rhombohedral TiBaO₃, Mo replacing Ti by DD-RSH-CAM (remark: a further charge may be stable) → highest stable charge 2 e
3C-SiC in F-43m, Cr on Si's site, neutral, 2 unpaired electrons by HSE06 (partly with r²SCAN force constants) + T-matrix (remark: not checked against measurements; leaves out scattering by the defect's spin or reorientation; from a small supercell, whose images affect the defect strongly) → lowest resonant phonon-scattering frequency (sharp or broad, from the scattering phase shifts) 7.0 THz
alpha-quartz SiO₂, complex formed by P replacing Si and B replacing Si, net magnetization 1 μB (q = -1), 0 μB (q = -2), metastable geometry for q = -1 by DFT (r2SCAN) (remark: one charge is never the lowest (negative U); the pair isn't bound at some charges) → mass-weighted displacement ΔQ between the charge states (-1/-2) 7.61 amu^½ Å, largest displacement of an atom between the charge states (-1/-2) 1.28 Å
amorphous In-Zn-O with In:Zn = 1:1, O atom (of a hydroxyl; neighbours Zn at 2.01 Å (which has 3 O), In at 2.17 Å (5 O); H at 1.001 Å; 1.0 Å from the defect) at an O vacancy holding two H (charge +2; as one H on metal and a hydroxyl; the missing O was bonded to 3 In and 1 Zn; nearest metals Zn at 1.8 Å, In at 2.2 Å, In at 2.3 Å, In at 2.8 Å and In at 3.0 Å) by LAK ΔSCF on r²SCAN geometries (remark: a learned potential made the glass; without the cell's charged background, about 0.2 eV higher per unit of positive charge) → core-level O 1s binding-energy shift (relative to its element's mean in the defect-free film) 1.55 eV
gaseous NiI(NH2), name: amidoiodonickel by G0W0@ωB97X-D3(BJ)//ωB97X-D3(BJ) (remark: not checked against measurements) → binding energy of occupied level 13 (counted from the highest, with levels of like energy grouped) 12.9 eV, binding energy of occupied level 14 (counted from the highest, with levels of like energy grouped) 13.4 eV, binding energy of occupied level 15 (counted from the highest, with levels of like energy grouped) 13.9 eV, binding energy of occupied level 16 (counted from the highest, with levels of like energy grouped) 14.7 eV, binding energy of occupied level 17 (counted from the highest, with levels of like energy grouped) 15.6 eV, binding energy of occupied level 18 (counted from the highest, with levels of like energy grouped) 16.9 eV
the gas-phase dissociation MnCp(CO)2(PH3) → MnCp(CO)(PH3) + CO by B2GP-PLYP-D3(BJ)//ωB97X-D3(BJ) (remark: not checked against measurements; the double hybrid and the other functionals disagree; a ground state's spin is unsure; spin-contaminated) → bond dissociation energy at 0 K 3.64 eV
SiH₃SiH₂SiH₂ adsorbed on the Si-terminated HfSi(210) surface (b < c < a) by rev-vdW-DF2 (remark: this method missed its lab check; an adsorbate has partly split) → formation energy (against SiH4(g) and H2(g)) -2.40 eV
amorphous Ga-Zn-O with Ga:Zn = 2:1, O atom (bonded to 2 Ga and 1 Zn; 3.56 Å from the defect) at an O vacancy holding two H (charge 0; as two H on metals; the missing O was bonded to 2 Ga and 2 Zn; nearest metals Zn at 1.7 Å, Ga at 2.0 Å, Ga at 2.2 Å, Zn at 2.4 Å and Zn at 3.5 Å) by DFT (r2SCAN) (remark: not checked against measurements; a learned potential made the glass; with the core hole its sign may differ) → initial-state O 1s binding-energy shift (relative to its element's mean in the defect-free film) 0.17 eV, initial-state O 1s binding-energy shift (relative to the same atom without the defect) 0.15 eV
alpha-quartz GeO₂, Au replacing Ge by hybrid DFT (HSE06) (remark: spin-orbit coupling matters here, and is left out; less sure for a partly filled d or f shell; a charge may not be stable; the host's gap may be too narrow) → transition level above valence band (+1/0) 1.84 eV, transition level below conduction band (+1/0) 3.74 eV, transition level above valence band (-1/-2) 5.12 eV, transition level below conduction band (-1/-2) 0.47 eV, transition level above valence band (-2/-3) 5.13 eV, transition level below conduction band (-2/-3) 0.45 eV
amorphous In-Ga-Zn oxide (In:Ga:Zn = 2:3:1), Ga atom (neighbours O at 1.91, 1.94, 1.95 and 2.01 Å; H at 1.65 Å; nearest metal In at 2.87 Å; 1.65 Å from the defect) at an O vacancy with one H 2.0 Å away (charge -1; as H on metal; the missing O was bonded to 1 In and 2 Ga; the metals nearest to the vacant site are In at 1.5 Å, Ga at 2.0 Å, Ga at 2.6 Å, Zn at 3.3 Å and Ga at 3.4 Å) by LAK ΔSCF on r²SCAN geometries (remark: not checked against measurements; a learned potential made the glass; it may ionize in a larger cell; metals trap two of the electrons, and in HSE06 such forms are almost never as stable as charge +1; without the cell's charged background, about 0.2 eV higher per unit of positive charge) → core-level Ga 2p binding-energy shift (relative to its element's mean in the defect-free film) -0.71 eV
clean Rh(111), surface Rh atom (bonded to H and 9 Rh; level with the adsorbate-free surface's top heavy atom; one of 3 alike) beside the adsorbed product of the step H2O → OH* + H* (H2O dissociates at a bond to H), surface concentration Γ = 1.01 nm⁻² by r²SCAN+rVV10 (remark: the product may have lower forms) → bond length Rh-H 1.85 Å, shortest bond length Rh-Rh 2.63 Å, longest bond length Rh-Rh 2.73 Å
the aqueous cleavage of the Zr-O bond of Zr(OH)3-OZr(OH)3 (a cluster model of ZrO2) by water (helped by NH3), 3 further explicit waters, etchant at 1 mol/L, hydrolysis by ωB97M-V/C-PCM//B3LYP-D4 (remark: this method missed its lab check; rough, as its top isn't a saddle; the metal has fewer neighbors than in many solids, so may react far more easily than its film; the metal may hold too few waters; ωB97M-V's barriers on metals are below measured ones; forms with a further bridge, which can be much lower, were left out) → Gibbs energy barrier at 25 °C (largest rise from the reactants or any minimum reached first) 55.9 kJ/mol, log10 of the Eyring rate per bond in s⁻¹ (25 °C, 1 mol/L of etchant) 3.0